* LaRu2B2 in Fddd, (111) surface: the study of adsorption in HSE06+D4 (starting from r2SCAN's structures) ΔE_ads of H (HSE06-D4) -1.04 eV
* WZ indium(III) phosphide(11-20): the study of adsorption in HSE06+D4 (starting from r2SCAN's structures) ΔE_ads of H (HSE06-D4) 0.44 eV
* NbCuGe(111) in P4/nmm: the study of adsorption in HSE06+D4 (starting from r2SCAN's structures) ΔE_ads of H (HSE06-D4) -0.77 eV, ΔE_ads(CO) at the HSE06-D4 level -1.59 eV, E_ads(H) − E_ads(CO) (HSE06+D4) 0.81 eV
* ZrTi4N(100) in C2/c: the study of adsorption in HSE06+D4 (starting from r2SCAN's structures) ΔE_ads of H (HSE06-D4) -1.43 eV
* TaNiSi(001) in Pnma: the study of adsorption in HSE06+D4 (starting from r2SCAN's structures) ΔE_ads of H (HSE06-D4) -1.22 eV
* La3SbSe6 in Cmc21, (110) surface: the study of adsorption in HSE06+D4 (starting from r2SCAN+rVV10's structures) ΔE_ads of H (HSE06-D4) 0.78 eV
* HfZrSb(210) in Pnma: the study of adsorption in HSE06+D4 (starting from r2SCAN's structures) ΔE_ads of H (HSE06-D4) -1.53 eV
* Rh6ZnIn5 in Cmmm, (010) surface: the study of adsorption in HSE06+D4 (starting from r2SCAN's structures) ΔE_ads of H (HSE06-D4) -0.54 eV, ΔE_ads(CO) at the HSE06-D4 level -2.17 eV, E_ads(H) − E_ads(CO) (HSE06+D4) 1.63 eV
* Zr2O(11-22) in P312: the study of adsorption in HSE06+D4 (starting from r2SCAN's structures) ΔE_ads of H (HSE06-D4) -1.47 eV
* Zr3AlN(010) in Cmcm: the study of adsorption in HSE06+D4 (starting from r2SCAN's structures) ΔE_ads of H (HSE06-D4) -0.758 eV
* SbTe2(01-13) in P-3m1: the study of adsorption in HSE06+D4 (starting from r2SCAN+rVV10's structures) ΔE_ads of H (HSE06-D4) 0.16 eV
* C14 Laves phase KAu2(0001): the study of adsorption in HSE06+D4 (starting from r2SCAN's structures) ΔE_ads of H (HSE06-D4) -0.41 eV